Computed values

[r2SCAN] PtGeO4 [No. 109]: cell volume per atom = 10.1 Å3/atom